Calculated properties

[r2SCAN] SrRuCoO6 [P312], neutral Sr interstitial, 27-atom cell: net spin moment of the cell = 9 μB, largest spin moment on one atom = 1.910 μB
[PBEsol] Al6CuNi4Pt [P4mm], neutral Pt-on-Al antisite defect (PtAl) (next to 6 Al, 2 Cu and 6 Ni), 24 atoms/cell: density of states within about 0.4 eV of the Fermi level = 0.411 states/eV per atom
[r2SCAN] TiSnS3Se, sheet (remark: doubtful): electron affinity = 5.58 eV
[r2SCAN] BaRh6Si4 [P-6m2], Sn substituting for Si (9-fold site), 25% Sn: lattice constant a = 7.297 Å, lattice constant c = 3.842 Å, mean distance from the doped site to its 9 nearest neighbours = 2.625 Å, change in volume per atom = 6.657 %
[HSE06] Pt3S2Se2Te2 [Cm]: density of states within about 0.2 eV of the Fermi level = 0.156 states/eV per atom
[HSE06] Pb2SeTe [Pmn2_1]: lattice constant a = 4.482 Å, lattice constant b = 12.70 Å, lattice constant c = 4.560 Å, density = 7.946 g/cm³, mean distance to the nearest neighbour = 3.054 Å, shortest distance between two atoms = 2.985 Å
[HSE06] MnCu2GeSe4 [I-42m], Co incorporated on the Cu sublattice (CoCu), 1 out of 8: net spin moment of the cell = 22.01 μB, largest spin moment on one atom = 4.388 μB
[r2SCAN] Al3In3As4Sb2 [Cm], neutral As vacancy (VAs) (site 2 of 4), 36 atoms/cell: mean outward shift of the defect site's first shell of neighbours = -0.166 Å, largest shift of a host atom = 0.539 Å